SiO2(101) (α-cristobalite) terminated by 2.4 OH and 2.4 trimethylsilyloxy groups per nm², band of the rock of CH3 bonded to Si (mixed with the antisymmetric Si-C stretch of CH3 bonded to Si; the 3rd highest in wavenumber of 3 such; 2 modes per cell) at the reacting site after the step O-H* + SiMe3(NMe2) → O-SiMe3* + HNMe2, computational cell 1.6 nm² in area
functional: rev-vdW-DF2
remark: such values missed their lab check in r2SCAN+rVV10; one of several forms of this termination; the product may have lower forms; less sure, as it couples to atoms that were held
intensity-weighted band centre (harmonic): 668 cm⁻¹

otherwise H-terminated Si(001)-2×1, band of the rock of GeH2 bonded to two Ge (mixed with the motion of the slab's own bonds; rock of GeH3 bonded to Ge; one mode per cell) at the reacting site after the step Ge2H6(g) → Ge2H5* + H* (at the two atoms of one dimer (bare Si and bare Ge)), computational cell 2.4 nm² in area
functional: PBEsol
remark: the product may have lower forms; less sure, as it couples to atoms that were held
harmonic frequency: 302 cm⁻¹

wurtzite AlN (P63mc), B on Al's site next to interstitial N, charge +3, Cs symmetry, local vibrational mode: the 2nd highest of 5
functional: RPBE at r2SCAN's lattice
remark: the structure may be metastable in r2SCAN
harmonic vibrational frequency: 1194 cm⁻¹

2H-MoS2 (P63/mmc), Cl on S's site next to N on S's site, 2H polytype, at the measured lattice, charge 0, C3v symmetry, local vibrational mode: the 3rd highest of 3, mostly of atoms other than the defect's N, in a phonon gap
functional: RPBE
remark: its lab check passed, but had no case like this
harmonic vibrational frequency: 252 cm⁻¹